Ni₃P₄Sc₂ (space group P-4m2) by r2SCAN meta-GGA => colour parameter L* 75, CIE a* -1, b* 2, chroma (C*_ab) 2
Au₆InMg (space group I4/mmm) by r2SCAN meta-GGA => colour parameter L* 88, CIE a* -3, b* 16, chroma (C*_ab) 16
K₂SSeTl (space group P2₁/m) by r²SCAN+rVV10 => colour parameter L* 49, CIE a* 19, b* 4, chroma (C*_ab) 19
Mo3S3Br (space group R-3) by r2SCAN meta-GGA => colour parameter L* 69, CIE a* 2, b* -2, chroma (C*_ab) 3
Cu₂Ni₄Sc (space group I4/mmm) by r2SCAN meta-GGA => colour parameter L* 83, CIE a* 0.00, b* 4, chroma (C*_ab) 4
AuCuGa₂Se₄ (space group I-42m) by r2SCAN meta-GGA => colour parameter L* 58, CIE a* 3, b* -2, chroma (C*_ab) 4
Ag₂Ga₅Zn₂ (space group P-1) by r2SCAN meta-GGA => colour parameter L* 90, CIE a* 0.00, b* -1, chroma (C*_ab) 1
TaPd2Pt8 (space group C2/m) by r2SCAN meta-GGA => colour parameter L* 86, CIE a* 1, b* 5, chroma (C*_ab) 5
Ge₂RhSrZn (space group I-4m2) by r2SCAN meta-GGA => colour parameter L* 69, CIE a* -5, b* -9, chroma (C*_ab) 10
CuSc₃ (space group Immm) by r2SCAN meta-GGA => colour parameter L* 75, CIE a* -4, b* 4, chroma (C*_ab) 6
Al₃La₃Ru₂ (space group C2/m) by r2SCAN meta-GGA => colour parameter L* 79, CIE a* 1, b* 2, chroma (C*_ab) 2
AuCa₂Pt₃Si₄ (space group P-4m2) by r2SCAN meta-GGA => colour parameter L* 81, CIE a* 0.00, b* 12, chroma (C*_ab) 12